| Compound | System | Functional | Result |
|---|---|---|---|
| isolated neutral W atom | spin-polarized, lowest-energy state found | scalar-relativistic r²SCAN | highest occupied orbital energy -4.30 eV |
| isolated neutral Cr–W atom pair | most stable electronic state found | scalar-relativistic r²SCAN | highest occupied orbital energy (0.3 Å apart) -5.45 eV; highest occupied orbital energy (0.35 Å apart) -5.40 eV; highest occupied orbital energy (0.4 Å apart) -5.52 eV; highest occupied orbital energy (0.45 Å apart) -2.98 eV; highest occupied orbital energy (0.5 Å apart) -3.41 eV; highest occupied orbital energy (0.6 Å apart) -3.01 eV |
| isolated neutral Ar–Ru atom pair | most stable electronic state found | scalar-relativistic r²SCAN | highest occupied orbital energy (3.25 Å apart) -4.23 eV |
| isolated neutral Cs–Au atom pair | most stable electronic state found | scalar-relativistic r²SCAN | highest occupied orbital energy (0.4 Å apart) -4.14 eV; highest occupied orbital energy (0.45 Å apart) -4.34 eV; highest occupied orbital energy (0.5 Å apart) -3.81 eV; highest occupied orbital energy (0.6 Å apart) -4.59 eV; highest occupied orbital energy (0.7 Å apart) -1.76 eV; highest occupied orbital energy (0.8 Å apart) -2.61 eV |